DFT results

transition-state theory on optB88-vdW//r2SCAN+rVV10 (no better than guessing on published processes) predicts that the initial uptake of RuO4 after the inhibitor pyrrole (100 Pa; a full layer wherever it stays) on uncovered TiN(100) vs. amorphous Si3N4 functionalized with NH2 at 4.3/nm² and NH at 4.3/nm² (under 10 Pa of precursor) (remark: r2SCAN+rVV10 missed its lab check on sticking probabilities; first steps on ideal surfaces, not a film's selectivity; one patch of a glass that a learned potential made; the slab has a lower form; this approach missed its lab check on selectivity; uptake on Si3N4 is rough; uptake on TiN(100) may be too high) has a log₁₀ of the uptake-rate ratio of TiN(100) to Si3N4 at 150 °C of 7.9 and a log₁₀ of the uptake-rate ratio of TiN(100) to Si3N4 at 250 °C of 7.3.